- Ge3As4 (I-43d), +1.6% biaxial (001) strain at constant perpendicular cell length: DFT (PBE) calculated band gap 0.00 eV